Computed values

r²SCAN+rVV10 run on Ba3Sc4O9 in R-3, +4.5% biaxial strain in the (11-20) plane, other dimensions held finished: strain energy per atom = 53.38 meV/atom, half-trace of the in-plane stress tensor (compression negative) = 12.01 GPa
AM05 run on AuInSn in P4/nmm finished: volume = 22 A^3/atom
vdW-DF2 run on Rb2AsOF5 in I4mm finished: lowest optical phonon frequency at Γ (imaginary shown as negative) = 60.75 cm^-1
BEEF-vdW run on Ca2SeF2 in Fmmm finished: theoretical Eg = 2.8 eV
SG4 run on Cu2CdGeTeSSe2 in Cm finished: mixing enthalpy with respect to Fmm2 Cu2CdGeS2Se2 and Fmm2 Cu2CdGeTe2Se2 = -1.146 meV/atom
vdW-DF3-opt1 run on W-Pd-Ag compound WPd2Ag in P4/mmm finished: volume = 15 A^3/atom
GGA-PBEsol run on GeSi2C2Sn in P3m1, strained +3.6% in shear between [1-100] and [11-20] finished: electronic mean free path at T = 300 K = 9.457 nm
GGA-PBEsol run on KAuO2 (potassium gold oxide) in Cmcm (remark: without LO-TO splitting) finished: top zone-centre optical mode = 604 cm^-1
GGA-PBEsol run on Ba3Cd3SbAs2H3 in R3, cell parameters taken from Ba3Mg3SbAs2H3 (remark: without LO-TO splitting) finished: top zone-centre optical mode = 1047 cm^-1
rVV10 run on MgI2 in R-3m finished: ΔHf = -1.4 eV atom⁻¹ [measured: MgI2 (hexagonal, P-3m1): formation enthalpy = -366.9 kJ/mol, or -1.268 eV/atom (298 K)]
LDA run on Ca2IrB (calcium iridium boride) in R3m (remark: doubtful: it includes the strain energy of another functional's geometry) finished: ΔHf = -0.4 eV atom⁻¹
PBEsol+U run on Sr-Ni compound SrNi3 in R-3m finished: volume = 18 A^3/atom
r²SCAN run on Sr4CdO5 (strontium cadmium oxide) in I4/mmm finished: ΔHf = -2.6 eV atom⁻¹
r²SCAN run on InAl3N4 in Pm finished: lattice parameter along the a axis = 5.189 Å, b lattice parameter = 3.195 Å, c lattice constant = 5.591 Å, mass density = 4.511 g/cm³, average distance from each atom to its closest neighbor = 1.911 Å, conventional unit cell angle β = 90.31 degrees
LDA run on Ti3MoSi2 (titanium molybdenum silicide) in Fmm2, ε_[010] = -1%, uniaxial finished: density of states N(E) averaged over approximately EF ± 0.2 eV = 0.725 states/eV per atom, strain energy per atom = 1.329 meV/atom, uniaxial tensile stress (negative in compression) = -3.021 GPa
HSE run on MgZnPb2As4 (magnesium zinc lead arsenide) in I-4, ε_[100] = +1.2%, uniaxial finished: strain energy per atom = 0.721 meV/atom, uniaxial tensile stress (negative in compression) = 0.633 GPa
LDA run on La2InCuSi2 (lanthanum indium copper silicide) in P-6m2 finished: density of states N(E) averaged over approximately EF ± 0.2 eV = 0.694 states/eV per atom
GGA-PBEsol run on Cs2SnP2 (cesium tin phosphide) in Ibam (remark: without LO-TO splitting) finished: top zone-centre optical mode = 323 cm^-1
MACE-MPA-0 (machine-learned potential) run on Cu2CdSnSSe3 in Cm, ε_[010] = +1%, uniaxial finished: lowest optical phonon frequency at Γ (imaginary shown as negative) = 50.46 cm^-1
r²SCAN run on SnSi3 (tin silicide) in R-3m, -1.5% (0001) biaxial strain finished: theoretical Eg = 0.2 eV
HSE06+D3(BJ) run on HfZrTiSe6 (hafnium zirconium titanium selenide) in P3m1 finished: theoretical Eg = 0.3 eV
r²SCAN+rVV10 run on Ta-Cr compound Ta7Cr in Cmmm finished: volume = 17 A^3/atom
HSE run on antiperovskite La3InO in Pm-3m, +0.75% uniaxial strain along [110] finished: lowest optical phonon frequency at Γ (imaginary shown as negative) = 85.06 cm^-1
r²SCAN run on Na2Li2SnO4 (sodium lithium tin oxide) in C2/m finished: εs = 7
r²SCAN run on TaRuAs (tantalum ruthenium arsenide) in F-43m finished: orientationally averaged effective hole mass (harmonic average) = 0.618 m_0
PET-OMat-S (machine-learned potential) run on VWNbC3 (vanadium tungsten niobium carbide) in Imm2 finished: ΔHf = -0.3 eV atom⁻¹
SOGGA run on CuAlSe2 (copper aluminum selenide) in P4_2/m, +1.5% (001) biaxial strain finished: lowest optical phonon frequency at Γ (imaginary shown as negative) = 40.88 cm^-1
r²SCAN run on SnSi2Ge3 in Cm (remark: doubtful) finished: εs = 15
PBEsol+DMFT run on HfV2S4Se2 in P-3m1 finished: largest persistent d-electron local moment in the paramagnet = 0.871 Bohr magnetons, maximum equal-time d-shell moment = 1.953 Bohr magnetons, mass enhancement m*/m = 1.823
GGA-PBEsol run on Nb3Ru2Mo in Amm2 (remark: without LO-TO splitting) finished: top zone-centre optical mode = 264 cm^-1
MGGAC run on Na2ThSnS4 (sodium thorium tin sulfide) in P2/m finished: orientationally averaged effective hole mass (harmonic average) = 0.767 m_0
MACE-MPA-0 (machine-learned potential) run on TaRu3RhAl3 in Amm2 finished: ΔHf = -0.8 eV atom⁻¹